Simulation summary

HSE06@PBE predicts that GeSiS2Se2 (C2) (+1% uniaxial strain along [001], other dimensions held) has a calculated band gap of 2.54 eV.
Experiment gives unstrained Mn2O3 (bixbyite, Tl2O3 type, Ia-3) a density of 5.032 g/cm³ (298 K, X-ray density). DFT-PBEsol gives bixbyite Mn₂O₃ (Ia3̄) ([001] axis strained uniaxially by +1.5%) a volumetric mass density of 5.053 g/cm³, an average nearest-neighbor distance of 1.918 Å, a shortest Mn–neighbor distance in the first coordination shell of 1.911 Å, a longest Mn bond length in the first coordination shell of 2.238 Å and a mean transverse normal strain of -0.512 %.
DFT-PBE predicts that breithauptite (NiSb) (P63/mmc) has an electronic density of states near the Fermi level (within about 0.2 eV) of 0.550 states/eV per atom and an avg. Fermi velocity vF of 5.840 10⁵ m/s.
DFT-PBE predicts that Ag₂H₂OS (Pm) (using the Na₂H₂OS cell parameters) (remark: doubtful) has an electronic density of states near the Fermi level (within about 0.2 eV) of 0.043 states/eV per atom.
WC gives ordered Ga₀.₂₅Al₀.₇₅N (P3m1) ([0001] axis strained uniaxially by -1.6%) a volume of 10.7 Å3/atom.
SevenNet-l3i5 (machine-learned potential) gives MoRe₃S₄Te₄ (R3m) (+3% (0001) biaxial strain, out-of-plane dimension fixed) a strain energy per atom of 13.65 meV/atom and an average in-plane stress (tensile positive) of 3.116 GPa.
DFT (LDA) predicts that cesium gold thallium iodide (Cs₂AuTlI₆) (P4/mmm) has a volume of 39.5 Å3/atom.
MACE-MPA-0 (machine-learned potential) predicts that HgZn₅S₅Te (P3m1) has a K0 of 59 GPa.